aqueous species Cr(C6H5N3)(H2O)5³⁺, octahedral, quartet, ligand bound by 1 ring N, protonated at ring N; ligand, in any protonation state: benzotriazole by B3LYP-D4/C-PCM with no outer waters => maximum harmonic frequency ω_max 3786 1/cm
gas-phase reaction Bi(NHtBu)3 → Bi(NHtBu)2 + NHtBu by PBE0-D3(BJ) (remark: not checked against measurements) => bond dissociation enthalpy (BDE) at 298 K 212.9 kJ mol⁻¹, ΔS(298 K, 1 bar) for the reaction 208 J/(mol K)
reaction IrCp(CO)2* + O* → IrCp(CO)* + CO2* on Ir(111) by harmonic transition-state theory on RPBE//rev-vdW-DF2 (remark: only an estimate, as no saddle converged) => lg(kf/s⁻¹) at 200 °C, site-normalised, unit coverages 8.1, lg(kf/s⁻¹) at 300 °C, site-normalised, unit coverages 9.1, lg(kf/s⁻¹) at 400 °C, site-normalised, unit coverages 9.9
Cu2O(100) with 5.6 bridging OH per 100 Å² (model for the native oxide on copper), bis(acetylacetonato)dicarbonylruthenium adsorbed, supercell area of 1.43 nm² by r2SCAN+rVV10 => shortest O–H distance between the molecule and the surface (O in the molecule, H in the surface) 1.93 angstrom, sum of the Bader net atomic charges over the adsorbed molecule -0.03 e
oxygen vacancy in amorphous indium–gallium oxide (In:Ga atomic ratio 1:2), number of atoms: 180, sample index: 6 by HISS + transition-state theory with r2SCAN prefactors (remark: a learned potential made the glass; not checked against measurements; the highest saddle's energy is only estimated; corrected for the glass's own relaxation) => activation energy of the defect's diffusivity at charge +2, 100 to 400 °C 1.83 eV, log10 of the diffusion pre-exponential factor D0 in cm²/s, charge state +2, 100 to 400 °C -0.4
reaction Ti(CH3CH(CH3)O)2(NH)* + H* → Ti(CH3CH(CH3)O)(NH)* + CH3CH(CH3)OH* on N/Ti-terminated TiN(100) by harmonic transition-state theory on rev-vdW-DF2 (remark: this method missed its lab check on barriers; the saddle is only one stage's, and another may be higher; a lower minimum than the products' lies just after the saddle; DFT didn't follow the whole path) => 300 °C reverse rate constant per site at unit coverages, log10(k/s⁻¹) 11.0
ZrF4 (β polymorph), (100) surface, reaction Zr* + 4 F* + 2 CO(g) → Zr vacancy + ZrF4(CO)2(g) at a top Zr atom (originally bonded to 6 F), cell area 1.54 nm² by rev-vdW-DF2//r2SCAN+rVV10 (remark: not checked against measurements) => overall energy of reaction per atom etched 2.08 eV
Cu interstitial in a-Ru46W28N26, optimized from starting points in the largest free-volume pockets, avg. over sites by r²SCAN (remark: a learned potential made the glass) => net atomic charge of Cu from Bader analysis, saddle point of the easiest hop 0.27 e, V_Bader(Cu) at the lowest-barrier saddle point 11.5 Å3, Cu magmom at the transition state of the easiest hop 0.0 Bohr magnetons, minimum Cu–neighbour separation at the saddle point of the most facile hop 1.99 angstrom
amorphous SiO2 surface with an OH density of 4.1 nm⁻², reaction [CH2O3S]H* + RuO4 → [CH2O3S]ORuO2(OH)* at a full inhibitor layer of methanesulfonic acid (bound by MeSO3H + OH* → CH3SO3* + H2O; 3.4 per nm²), less one molecule per cell,, supercell area of 1.45 nm² by optB88-vdW//r2SCAN+rVV10 (remark: not checked against measurements; an unconfirmed saddle; one patch of a glass that a learned potential made; the slab has a lower form) => ΔETS (vs. separated reactants) 0.85 eV, surface reaction barrier starting from the adsorbed state 1.52 eV
interstitial hydrogen in amorphous indium zinc oxide (In:Zn = 1:2), number of atoms: 156, sample index: 7 by r2SCAN + transition-state theory (remark: a learned potential made the glass; the activation energy is too high, to judge by measurements; a lower path may be missing) => activation energy of the defect's diffusivity at charge +1, 100 to 400 °C 1.19 eV, log10 of the diffusion pre-exponential factor D0 in cm²/s, charge state +1, 100 to 400 °C -1.1
TaB2 (P6/mmm), Al on Ta's site by PBEsol on r2SCAN geometries (remark: not checked against measurements) => defect formation energy of dissolved Al, chemical potentials fixed by bulk Al and bulk Ta 2.16 eV
Cu2Cd Laves phase (P63/mmc) by RPBE (remark: not checked against measurements) => λe-ph 0.301, λtr along the a axis 0.292, c-axis transport electron–phonon coupling constant 0.301, ωln (log-averaged phonon frequency) 10.9 meV
MoAl5 (P6322), r2SCAN-optimized geometry by LAK + Boltzmann transport with a constant mean free path (remark: the same calculation in r2SCAN missed its lab check; a component's sign depends on the scattering that is assumed) => weak-field ordinary Hall coefficient at 295 K with the magnetic field along the a axis -5.07 ×10⁻¹⁰ m³/C, 295 K low-field ordinary Hall coefficient (B along c, electrons negative, holes positive) 0.287 ×10⁻¹⁰ m³/C, orientationally averaged weak-field ordinary Hall coefficient at 295 K -3.28 ×10⁻¹⁰ m³/C
Ta–O bond-breaking reaction of the Ta2O5 model cluster TaO(OH)2-OTaO(OH)2 with HO2⁻ (O–O bond retained) in water, microsolvated by 3 extra waters, 1 mol/L etchant, metal binds the entering ligand first by LC-ωPBE-D3(BJ)/SMD//B3LYP-D4 (remark: this method missed its lab check; rough, as its top isn't a saddle; the metal has fewer neighbors than in many solids, so may react far more easily than its film; the metal may hold too few waters; ωB97M-V's barriers on metals are below measured ones; forms with a further bridge, which can be much lower, were left out) => Gibbs free energy of activation ΔG‡ at 25 °C for the greatest climb from the reactants or any previously reached minimum (whether or not on the path) 63.1 kJ mol⁻¹, log10 of the Eyring rate constant per bond (s⁻¹) at 25 °C and 1 M etchant 1.7
amorphous mixed oxide of indium, gallium and zinc in the atomic proportions 1:3:2, O atom (bonded to 3 Ga; 3.49 Å from the defect) at an O vacancy holding two H (charge +2; as one H on metal and a hydroxyl; the missing O was bonded to 2 In, 1 Ga and 1 Zn; nearest metals Ga at 1.7 Å, In at 2.2 Å, Zn at 2.6 Å, In at 2.7 Å and Ga at 3.7 Å) by LAK on r2SCAN geometries (remark: such values missed their lab check; a learned potential made the glass) => NQCC C_Q for ¹⁷O 4.19 MHz
amorphous InGaZnO4 of low density (4.75 g/cm³), O atom (bonded to 1 In, 1 Ga and 1 Zn; to 2 In, 1 Ga and 1 Zn without the defect; 1.90 Å from the defect) at interstitial H (charge -1; as a hydroxyl; nearest metals Ga at 2.3 Å, In at 2.6 Å, Zn at 3.0 Å, Ga at 3.1 Å and In at 3.1 Å) by r²SCAN (remark: not checked against measurements; a learned potential made the glass; metals trap two of the electrons, and in HSE06 such forms are almost never as stable as charge +1; without the cell's charged background, about 0.2 eV higher per unit of positive charge; with the core hole its sign may differ) => initial-state O 1s core-level binding energy shift relative to the O average in the defect-free film -0.15 eV, defect-induced initial-state shift in the O 1s binding energy of the same atom -0.59 eV